trigonal Ti₃CN₂ in P3̄m1, No. 164 by DFT (r2SCAN) -> density 5.24 g/cm³, energy above competing phases 11 meV/atom, cohesive energy 6.85 eV/atom, states at Fermi level 0.36 per eV per atom
monoclinic Na₃PdIn₃O₈ in C2/m, No. 12 by DFT (r2SCAN) -> density 5.59 g/cm³, energy above competing phases 70 meV/atom, cohesive energy 4.04 eV/atom